When a random distribution of As on the Cu sublattice of copper (space group Fm-3m, #225) (2.9 per 100 lattice sites) is calculated with DFT (PBEsol), the density of states at the Fermi level is 0.29 states/(eV atom).
We ran LDA on PBEsol geometries on a random distribution of Sn on the Ta sublattice of elemental tantalum (space group Im-3m, #229) (3.0 per 100 lattice sites) and found that its density of states at the Fermi level is 1.2 states/(eV atom).
When a random distribution of Ag on the Ti sublattice of titanium disilicide (space group Fddd, #70) (6.2 per 100 lattice sites, or 19% of the Ti sites) is calculated with r²SCAN on PBEsol geometries, the density of states at the Fermi level is 0.33 states/(eV atom).